crystal  symmetry  system  functional  remark  result
Mo$_3$SeTe$_7$W  Pm  -  rev-vdW-DF2  doubtful: it includes the strain energy of another functional's geometry  heat of formation -0.14 eV/atom
CsF$_3$Hg  P4/mmm  neutral $\mathrm{V_{F}}$ (site 1 of 2), (001)-oriented, in-plane biaxial strain of +2%, supercell size 30 atoms  DFT-PBE  -  average nearest-neighbor outward relaxation at the defect site 0.020 angstrom; maximum displacement of a host atom from its unrelaxed position 0.288 angstrom
Al$_3$Ga$_3$N$_5$P  P3m1  neutral $\mathrm{V_{Ga}}$ (site 1 of 3), 36 atoms/cell  DFT (LDA)  -  density of states within about 0.4 eV of the Fermi energy 0.218 states/eV per atom
diamond-cubic germanium(111) surface  Fd$\bar{3}$m  10.0 Å layer with hydrogen surface passivation  DFT-PBEsol  -  conduction band minimum below the vacuum level 4.23 eV